Computed values

Task: estimate the ωB97M-V//ωB97X-D3(BJ) result for the gas-phase dissociative ionization e⁻ + MoO2MeCl → Mo(O)MeCl + O⁺ + 2 e⁻ (remark: not checked against measurements).
Answer: Eth (thermochemical, 0 K) 19.94 eV